We ran rVV10 on a sheet of Hf2SSe3 (space group Pmn21) (3 layers) and found that its hole mass (harmonic mean over directions) is 0.197 m_e.